Computed values

The (100) face of Ta3WN4 (tantalum tungsten nitride) (Imm2, #44) (5.8-Å-thick slab) was studied in r²SCAN, where its ⟨dNN⟩ equals 2.097 Å, its film thickness (nucleus to nucleus) equals 4.237 Å and its shortest interatomic distance equals 2.035 Å.